[DFT (PBEsol)] WMoS₄ (tungsten molybdenum sulfide), sheet, +1.5% uniaxial strain along a shortest lattice vector, other dimensions held: strain-induced change in total energy = 2.625 meV per atom, uniaxial stress (tension positive) = 2.085 N/m
[PET-OMat-S+D3(BJ) (machine-learned potential)] Cd2SSe [P3m1], +0.5% biaxial strain in the (0001) plane: strain-induced change in total energy = 0.388 meV per atom, average in-plane stress (σxx + σyy)/2 (tensile > 0) = 0.444 GPa
[rigid-ion Morse (force field)] Zn₂SnGeO₆ [R3, No. 146], -1.5% uniaxial strain along [0001]: strain-induced change in total energy = 2.112 meV per atom, uniaxial stress (tension positive) = -4.344 GPa
[DFT (r2SCAN)] defect chalcopyrite HgIn₂Se₄, +1.5% biaxial strain in the (001) plane: strain-induced change in total energy = 1.322 meV per atom, average in-plane stress (σxx + σyy)/2 (tensile > 0) = 0.490 GPa
[DFT (PBEsol)] Co-Fe compound Co₃Fe [C2/m, No. 12], +2.4% biaxial strain in the (001) plane, other dimensions held (remark: doubtful): strain-induced change in total energy = 17.54 meV per atom
[SevenNet-0 (machine-learned potential)] Ge3Si11 [Imm2], +3% uniaxial strain along [100], other dimensions held: strain-induced change in total energy = 7.938 meV per atom, uniaxial stress (tension positive) = 3.926 GPa
[PBE+D3(BJ)] zinc-blende ZnS [F-43m], -0.5% uniaxial strain along [110]: strain-induced change in total energy = 0.150 meV per atom, uniaxial stress (tension positive) = -0.449 GPa
[PET-OMAD-S (machine-learned potential)] InGa₂AlSb₄ (indium gallium aluminum antimonide) [R3m, No. 160], +2% biaxial strain in the (11-20) plane, other dimensions held: strain-induced change in total energy = 8.150 meV per atom, average in-plane stress (σxx + σyy)/2 (tensile > 0) = 2.066 GPa
[MACE-MPA-0 (machine-learned potential)] CdMg₃O₄ (cadmium magnesium oxide) [P3m1, No. 156], +5.4% shear strain between [0001] and [11-20]: strain-induced change in total energy = 3.889 meV per atom, shear stress τ = 1.752 GPa
[DFT (PBE)] 51R-SiC [R3m, No. 160], +1.6% biaxial strain in the (0001) plane, other dimensions held: strain-induced change in total energy = 9.409 meV per atom, average in-plane stress (σxx + σyy)/2 (tensile > 0) = 8.759 GPa
[DFT (PBEsol)] SnGe₃Si₈ [P3m1, No. 156], +1.2% biaxial strain in the (0001) plane: strain-induced change in total energy = 3.349 meV per atom, average in-plane stress (σxx + σyy)/2 (tensile > 0) = 2.052 GPa
[PET-OMat-S (machine-learned potential)] Ruddlesden–Popper Li₂SrNb₂O₇ [I4/mmm, No. 139], +2% biaxial strain in the (001) plane, other dimensions held: strain-induced change in total energy = 11.30 meV per atom, average in-plane stress (σxx + σyy)/2 (tensile > 0) = 6.978 GPa